r2SCAN run on Ca2In9Ga (space group P4/mmm, #123) finished: formation energy per atom = -0.24 eV per atom
r2SCAN run on Sr5Pd2Zn5 (space group C2/m) finished: formation energy per atom = -0.35 eV per atom